Simulation summary

N dangling bond (backed by two Si) near the interface of SiO2 on Si3N4 (model 2), depth in a-Si$_3$N$_4$ = 1.2 Å, relative to interface 2; TASK (remark: one site in one model; one charge is only metastable; the glass itself may hold the carrier; the same calculation in HSE06 missed its lab check); +1/0 CTL referenced to the VBM of amorphous Si$_3$N$_4$: -0.56 eV